Crystal & Symmetry & Case & Method & Result \\
\hline
thorium nitride fluoride & #166 & F-site S, at the allowed chemical potentials that minimize its formation energy & r²SCAN with HSE06 band edges & defect formation energy at the valence band maximum (q = 0) 3.17 eV; defect formation energy at the valence band maximum (q = -1) 3.21 eV \\
GaH$_2$P$_3$O$_{10}$·2H$_2$O & #13 & - & r²SCAN+rVV10 & nearest-neighbour bond length d(H–O) 0.97 angstrom; nearest-neighbour bond length d(P–O) 1.50 angstrom; nearest-neighbour bond length d(Ga–O) 1.94 angstrom \\
Sm$_2$O$_2$(CN$_2$) & #164 & Sm-site Tb, at the allowed chemical potentials that minimize its formation energy & r²SCAN with HSE06 band edges & defect formation energy at the valence band maximum (q = 0) 0.01 eV; defect formation energy at the valence band maximum (q = -1) 4.83 eV; defect formation energy at the valence band maximum (q = -2) 9.87 eV \\
PtSnTe & #198 & (210) surface, Sn termination above Pt & r²SCAN & isotropic surface stress f (tensile positive) -0.1 N/m \\